Q: What does r2SCAN+rVV10 give for a freestanding Hf0.5Zr0.5O2 membrane with (001) faces and 6 cation layers, derived from the monoclinic P21/c polymorph (Hf and Zr planes in alternation, 2×1 cell, bare slab, 2 Dy substituted for Hf and 1 O vacancy per 53 Å² cell, dopants at mid-thickness) (remark: not checked against measurements)?
A: The E_sol per Dy (bixbyite Dy2O3 → monoclinic HfO2) is 0.530 eV per Dy.